First-principles data

am-InGaZnO4, Zn atom (bonded to 4 O; 3.31 Å from the defect) at an O vacancy (charge 0; the missing O was bonded to 2 Ga and 1 Zn; nearest metals In at 2.1 Å, Zn at 2.1 Å, Ga at 2.2 Å, Ga at 2.9 Å and In at 3.2 Å) | HSE06 on r²SCAN geometries (remark: such values missed their lab check; a learned potential made the glass) | ⁶⁷Zn C_Q: 24.6 MHz